Simulation summary

At the LAK on r²SCAN geometries level, an In atom (neighbours O at 2.10, 2.13, 2.13, 2.14 and 2.18 Å; nearest metal Zn at 2.96 Å; 5.89 Å from the defect) at an O vacancy holding one H (charge 0; as H on metal; the missing O was bonded to 2 In and 1 Ga; nearest metals Ga at 1.7 Å, In at 2.6 Å, Ga at 2.9 Å, Zn at 3.2 Å and Ga at 3.5 Å) in amorphous InGaZnO4 of low density (5.53 g/cm³) (remark: not checked against measurements; a learned potential made the glass; it may ionize in a larger cell; the isotropic part lacks core polarization; this form is never the stable one in HSE06) shows a ¹¹⁵In hyperfine tensor average (Axx + Ayy + Azz)/3 of 202 MHz, a principal hyperfine parameter Aii of ¹¹⁵In (smallest in magnitude) of 201 MHz, a ¹¹⁵In hyperfine coupling tensor principal component (intermediate in magnitude) of 202 MHz and a largest-magnitude principal value of the ¹¹⁵In hyperfine tensor of 204 MHz.